First-principles data

crystal, symmetry, system, theory, remark, result, measured
orthorhombic Fe₃O₅Si, Pmn2₁, -, PBE+U, -, largest spin moment on one atom 3.740 μB, -
orthorhombic Fe₂Mn₂N, Cmmm, "-2.25% uniaxial deformation along [001], cell otherwise fixed", PBEsol, doubtful, net moment 1.4 μB/atom, -
Ca4AsSbO, I4mm, -, MS2, -, calculated smallest direct gap 1.588 eV, -
SnGeO2, Cmc21, -, rev-vdW-DF2, -, lattice constant a 4.700 Å; lattice constant b 4.900 Å; lattice constant c 11.48 Å; density 5.612 g/cm³; mean distance to the nearest neighbour 1.985 Å; shortest distance from Sn to its first shell of neighbours 2.150 Å, -
monoclinic O₅SbTa, Pm, -, PBE, -, density 6.459 g/cm³; mean distance to the nearest neighbour 1.936 Å; lattice constant a 3.891 Å; lattice constant b 3.854 Å; lattice constant c 6.798 Å; β of the conventional cell 105.2 °, -
Pb2CGe, P3m1, -, MACE-MPA-0 (machine-learned potential), -, elastic constant C44 17.01 GPa, -
cristobalite-type AsBO₄, -, +2% [110] uniaxial strain, PW91, -, calculated smallest direct gap 4.743 eV, -
rhombohedral Al₂S₃, R3, -, revPBE, -, calculated smallest direct gap 1.901 eV, "Al2S3 (α, P61): band gap = 4.1 eV (300 K)"
cubic NScTi₃, Pm-3m, under 1.5 GPa pressure, WC, -, density of states within about 0.2 eV of the Fermi level 1.123 states/eV per atom, -
monoclinic FeSSeZn, Cm, -, PBE, -, calculated band gap 0.0 eV, -
Al3P2As, I-4m2, -, PBE, doubtful, mean electron mass 0.34 m_e, -
PtSeTe, P3m1, -1% uniaxial strain along [1-100], r2SCAN+D3(BJ), -, "density of states within about 0.2 eV of the Fermi level 0.286 states/eV per atom; mean Fermi velocity 5.058 10⁵ m/s; energy relative to the unstrained cell 0.840 meV/atom; uniaxial stress, positive in tension -1.206 GPa", -